Computed values

| Formula | Symmetry | System | Method | Remark | Result |
|---|---|---|---|---|---|
| VTa2Se2S4 | No. 160 | - | r2SCAN+SOC | - | V orbital moment for magnetization along the c axis -0.011 Bohr magnetons; V orbital moment for magnetization along the a axis 0.005 Bohr magnetons |
| Ni5Ir4Ga4 | I4/m | 193Ir Mössbauer spectrum | DFT-r2SCAN | - | Ir Mössbauer ΔE_Q 0.76 mm/s; main component V_zz of the EFG tensor at Ir 4.81 ×10²¹ V/m²; quadrupole asymmetry parameter for iridium 0.39 |
| GaIr2Li4Si | No. 115 | 193Ir Mössbauer effect | DFT-r2SCAN | - | Ir Mössbauer ΔE_Q 0.70 mm/s; main component V_zz of the EFG tensor at Ir 3.97 ×10²¹ V/m²; quadrupole asymmetry parameter for iridium 0.96 |
| α-samarium sesquisulfide | - | - | DFT-r2SCAN | - | hull distance 0.0 meV atom⁻¹ |
| BaAlOsO6 | P312 | 189Os Mössbauer spectrum | DFT-r2SCAN | - | nuclear quadrupole coupling constant of osmium -30.47 mm/s; main component V_zz of the EFG tensor at Os -42.8 ×10²¹ V/m²; quadrupole asymmetry parameter for osmium 0.04 |
| Mg2Sr2P3 | No. 12 | n-type carriers | HSE06+SOC | - | S (300 K, doping 1e+21 cm⁻³) -10 μV/K |
| Cu3POSe3 | Cm | Cr on Cu's site, site 4b at 0.17 0.28 0.59 | DD-RSH-CAM | - | ε(+1/0) − E_v 1.12 eV; E_c − ε(+1/0) 0.60 eV |
| cubic inverse perovskite Ca3GeO | - | nitrogen at the germanium position | DFT-HSE06 | - | ε(+1/0) − E_v 0.37 eV; E_c − ε(+1/0) 0.12 eV |
| SnTiO3 | No. 11 | vanadium at the titanium position, in the growth regime where the defect forms most readily | r2SCAN+rVV10 with HSE06 band edges | further charges may be stable | energy of defect formation with the Fermi level at the gap centre 0.18 eV |
| 4H-aluminium nitride | No. 186 | cobalt at the aluminum position, 2b site (1/3, 2/3, 0.25), under the growth conditions most favorable for the defect | r2SCAN with HSE06 band edges | - | defect formation energy at the valence band maximum (q = +2) 0.53 eV |
| YCeNa2F8 | No. 119 | - | r2SCAN+U shifted to the HSE06 gap | - | direct absorption edge (α = 1 μm⁻¹) 6.43 eV; computed offset of the absorption onset above the band gap 1.70 eV; direct absorption edge (α = 10 μm⁻¹) 10.35 eV; direct absorption coefficient at 589 nm 0.00 per μm; limiting efficiency of a 0.5-micrometre-thick solar cell based on the direct absorption spectrum 0.0 % |
| PtNi2V | No. 139 | - | DFT-r2SCAN | - | quadrupole asymmetry parameter for nickel 0.08 |
| cobaltous iodate | No. 4 | - | DFT-r2SCAN | - | root-mean-square displacement of Co along one axis at 298 K 0.095 Å; root-mean-square displacement of I along one axis at 298 K 0.088 Å; root-mean-square displacement of O along one axis at 298 K 0.118 Å |
| BeCdSn2As4 | I-4 | Ni on Sn's site, site 2d at 0 0.5 0.75 | DFT-HSE06 | - | ε(0/-1) − E_v 0.27 eV; E_c − ε(0/-1) 0.57 eV; ε(-1/-2) − E_v 0.56 eV; E_c − ε(-1/-2) 0.28 eV |
| SnAuLa2 | No. 11 | 197Au Mössbauer effect | DFT-r2SCAN | - | Au Mössbauer ΔE_Q 3.10 mm/s; main component V_zz of the EFG tensor at Au 28.1 ×10²¹ V/m²; quadrupole asymmetry parameter for gold 0.50 |
| AuRu6Nb5 | No. 71 | 197Au Mössbauer effect | DFT-r2SCAN | - | Au Mössbauer ΔE_Q -0.74 mm/s; main component V_zz of the EFG tensor at Au -6.20 ×10²¹ V/m²; quadrupole asymmetry parameter for gold 0.89 |
| Ag2O3 | Fdd2 | interstitial Ag, in equilibrium with the phases into which the crystal would decompose | r2SCAN with HSE06 band edges | - | defect formation energy at the valence band maximum (q = +4) -0.96 eV; defect formation energy at the valence band maximum (q = +1) 0.07 eV |
| Zn2AuRhBa4 | No. 187 | - | r2SCAN+rVV10 | - | main component V_zz of the EFG tensor at Au 26.2 ×10²¹ V/m²; quadrupole asymmetry parameter for gold 0.00; magnitude of C_Q(Au) 346 MHz; Au NQR frequency ν_NQR (highest line) 173 MHz |
| Np2H2I3Cl | No. 156 | - | r2SCAN+rVV10 shifted to the HSE06 gap | - | computed offset of the absorption onset above the band gap 0.06 eV |
| FeSc3 | No. 71 | - | r2SCAN+SOC | - | magneto-crystalline anisotropy energy density K_MCA 0.19 MJ/m³; MCA energy 0.099 meV per magnetic atom |
| AgBa4Ge | No. 15 | - | DFT-r2SCAN | - | main component V_zz of the EFG tensor at Ag 10.1 ×10²¹ V/m²; quadrupole asymmetry parameter for silver 0.47; main component V_zz of the EFG tensor at Ge 3.00 ×10²¹ V/m²; quadrupole asymmetry parameter for germanium 0.48; magnitude of C_Q(Ge) 14.2 MHz; Ge NQR frequency ν_NQR (highest line) 2.33 MHz |
| AgAlGe2O6 | C2/c | Ga on Ge's site | r2SCAN with HSE06 band edges | further charges may be stable | classical electron capture barrier ΔE_b (initial charge 0) 0.19 eV |
| BaC4O4 | I4/mcm | at 600 K | DFT-r2SCAN | - | 90% thermal conductivity accumulation frequency 192 1/cm |
| Pt2BiTe | P-6m2 | - | DFT-r2SCAN | - | main component V_zz of the EFG tensor at Pt -11.2 ×10²¹ V/m²; quadrupole asymmetry parameter for platinum 0.00 |
| K8Br4Cl3 | No. 12 | - | r2SCAN+rVV10 shifted to the HSE06 gap | - | long-wavelength refractive index 1.78; electronic dielectric constant 3.17; 589 nm refractive index 2.26; zero-frequency electronic birefringence Δn(0) 0.050; birefringence at a wavelength of 589 nm 0.311; direct absorption edge (α = 1 μm⁻¹) 1.02 eV |
| IrCsP4O12 | No. 4 | - | DFT-r2SCAN | - | magnitude of C_Q(Ir) 79.5 MHz; Ir NQR frequency ν_NQR (highest line) 39.9 MHz |
| AuPt4Ca5 | No. 123 | - | DFT-r2SCAN | - | main component V_zz of the EFG tensor at Au -0.53 ×10²¹ V/m²; quadrupole asymmetry parameter for gold 0.00; magnitude of C_Q(Au) 7.06 MHz; Au NQR frequency ν_NQR (highest line) 3.53 MHz |
| BeZn3Te4 | No. 121 | n-type carriers | HSE06+SOC | - | S (900 K, doping 1e+18 cm⁻³) -701 μV/K; S (900 K, doping 1e+19 cm⁻³) -504 μV/K; S (900 K, doping 1e+20 cm⁻³) -312 μV/K; S (900 K, doping 1e+21 cm⁻³) -148 μV/K |
| SrO (100) [Fm-3m] with a BiInO3 (110) [Pna21] overlayer | - | - | r2SCAN+rVV10 with HSE06 band edges | this method missed its lab check | conduction band offset (BiInO3 relative to SrO) -1.13 eV |
| Zr5B6 | Cmmm | - | DFT-r2SCAN | - | DOS(E_F) 0.43 per eV per atom; unrenormalized Sommerfeld coefficient γ_0 11.2 mJ/(mol K²) |
| Cu2SiTe2Se | No. 36 | - | GW (G₀W₀@r2SCAN) | - | computed band gap 1.08 eV |
| In2TeSe | P-6m2 | holes | r2SCAN+SOC | The undoped crystal's own electrons and holes change the coefficient by 10 μV/K or more up to 10¹⁸ per cm³ at 600 K and up to 10¹⁹ at 900 K, and the second set's often at heavier doping and lower temperature too. Those values, of which some even have their sign reversed, hang on the gap, and on giving electrons and holes the same relaxation time. r2SCAN usually makes a gap too narrow. HSE06 gives these bands a gap of 0.59 eV | S (600 K, doping 1e+21 cm⁻³) 31 μV/K |